Simulation summary

[PET-OMat-S (machine-learned potential)] LaAuSnS3 (Cmcm): volume = 27.1 A^3/atom